PtSn2Zr2S10 (P-3m1), at 1.5 GPa by rVV10 (remark: without LO-TO splitting) => highest zone-center phonon frequency 346 cm⁻¹
PdRb2H2 (I4/mmm) by PET-OMat-S (machine-learned potential) (remark: without LO-TO splitting) => highest zone-center phonon frequency 1601 cm⁻¹
antifluorite Li2Te (Fm-3m), under biaxial strain of -1.5% in the (001) plane by r²SCAN (remark: without LO-TO splitting) => highest zone-center phonon frequency 314 cm⁻¹
GaIn5As2Sb4 (C2), under biaxial strain of +3% in the (001) plane by r²SCAN (remark: without LO-TO splitting) => highest zone-center phonon frequency 204 cm⁻¹